First-principles data

Calculations on a regular O atom near the interface of amorphous Al2O3 on amorphous InGa3Zn2O8 (1.6 Å into the amorphous InGa3Zn2O8 from interface 2, total charge +1, reaction: O-H → H on another O, sought towards the channel's middle) with HISS (remark: one path at one site in one model; not checked against measurements) yield an activation energy of the forward reaction of 0.69 eV.
With HSE06, we obtain for the •Si≡N3 defect near the Si₃N₄/GaN(11̄00) interface (5.0 Å into the amorphous Si3N4 from interface 2, total charge 0, reaction: Si• + H2 → Si-H + H) (remark: one path at one site in one model; the bonds that change differ from those named; the released atom ends up bonded, not free; an end point may not be fully relaxed; not checked against measurements) an activation energy of the forward reaction of 0.43 eV.
Calculations on an unsaturated As bond with As, Ga and In back-bonds, one each, near the interface of Al₂O₃ on As-terminated In₀.₅Ga₀.₅As(001) (1.3 Å into the In0.5Ga0.5As from interface 1, the upper As-terminated (001) face of In0.5Ga0.5As against Al2O3, total charge 0, reaction: As• + H2O → As-OH + H) with HISS (remark: one path at one site in one model; the released atom ends up bonded, not free; an end point may not be fully relaxed; may include a change elsewhere in the stack; more than one step, with one saddle converged; the path dips below its start; not checked against measurements) yield an activation energy of the forward reaction of 2.21 eV.
Calculations on a regular Al-O bond near the interface of amorphous Al2O3 on amorphous InGaZnO4 (0.3 Å into the amorphous InGaZnO4 from interface 1, total charge 0, reaction: among the atoms of Al-O + H2, a step that breaks In-O, Zn-O, Zn-O and H-H and forms Zn-O, Zn-H, Zn-O and O-H) with HSE06 (remark: one path at one site in one model; a more direct path may be much lower; not checked against measurements) yield an activation energy of the forward reaction of 1.80 eV and an activation energy for the reverse reaction, Ea,r of 0.98 eV.
With HISS, we obtain for normal Zn-O bond near the interface of a-Al₂O₃ on a-InGaZn₄O₇ (0.1 Å into the amorphous InGaZn4O7 from interface 2, total charge 0, reaction: Zn-O + H2 → Zn-H + H-O) (remark: one path at one site in one model; not checked against measurements) an activation energy of the forward reaction of 1.00 eV, an activation energy for the reverse reaction, Ea,r of 1.22 eV and a reaction energy (negative = exothermic) of -0.22 eV.
Calculations on O-vacancy defect near the interface of an amorphous HfO₂ film on amorphous InGaZnO₄ (0.5 Å into the amorphous InGaZnO4 from interface 2, total charge +2, reaction: H in the O vacancy + H on a nearby anion → the vacancy + H2) with r2SCAN (remark: one path at one site in one model; the reactants have a lower arrangement; not checked against measurements) yield an activation energy of the forward reaction of 0.48 eV and a reaction energy (negative = exothermic) of 0.24 eV.
Calculations on a regular Si-O bond near the boundary between an amorphous SiO₂ layer and its amorphous InGaZnO₄ underlayer (model 2) (2.1 Å into the amorphous SiO2 from interface 1, total charge 0, reaction: Si-O + HCl → Si-Cl + H-O) with HSE06 (remark: one path at one site in one model; may include a change elsewhere in the stack; not checked against measurements) yield an activation energy of the forward reaction of 1.53 eV, an activation energy for the reverse reaction, Ea,r of 0.37 eV and a reaction energy (negative = exothermic) of 1.15 eV.
Calculations on a threefold-coordinated Si atom (O_3≡Si•) near the interface of SiO₂ on polar 4H-SiC faces (4.6 Å into the amorphous SiO2 from interface 1, the Si face, (0001), of 4H-SiC against SiO2, total charge 0, reaction: Si-H → bare Si + H on a nearby anion) with RPBE (remark: one path at one site in one model; the same calculation in HSE06 missed its lab check) yield an activation energy of the forward reaction of 3.34 eV, an activation energy for the reverse reaction, Ea,r of 1.36 eV and a reaction energy (negative = exothermic) of 1.98 eV.
With HISS, we obtain for Si dangling-bond defect of the N_2O≡Si type near the interface of Si₄O₅N₂ on Si(001) (4.1 Å into the amorphous Si4O5N2 from interface 1, total charge 0, reaction: Si-H → bare Si + H on a nearby anion) (remark: one path at one site in one model; an end point may not be fully relaxed; more than one step, with one saddle converged; the path dips below its start; not checked against measurements) an activation energy of the forward reaction of 2.00 eV.
With RPBE, we obtain for an O vacancy adjacent to the Si(001)/SiO₂ interface in model 2 (1.4 Å into the Si from interface 1, total charge 0, reaction: Si-Si + NH3 → Si-NH2 + H-Si) (remark: one path at one site in one model; the bonds that change differ from those named; may include a change elsewhere in the stack; not checked against measurements) an activation energy of the forward reaction of 1.13 eV, an activation energy for the reverse reaction, Ea,r of 0.74 eV and a reaction energy (negative = exothermic) of 0.40 eV.
With r²SCAN+rVV10, we obtain for a Si dangling bond back-bonded to three O atoms near the interface of SiO₂ on Si₀.₅Ge₀.₅(001) strained to Si (3.6 Å into the amorphous SiO2 from interface 2, total charge 0, reaction: Si• + HF → Si-F + H) (remark: one path at one site in one model; the released atom ends up bonded, not free; more than one step, with one saddle converged; not checked against measurements) an activation energy of the forward reaction of 1.01 eV.
With HSE06, we obtain for host O atom near the interface of a-HfO₂ on a-InGa₃Zn₂O₈ (6.3 Å into the amorphous InGa3Zn2O8 from interface 2, total charge +1, reaction: O-H → H on another O, sought towards the channel's middle) (remark: one path at one site in one model; the start is hardly a minimum; the reactants have a lower arrangement; not checked against measurements) an activation energy of the forward reaction of 0.01 eV.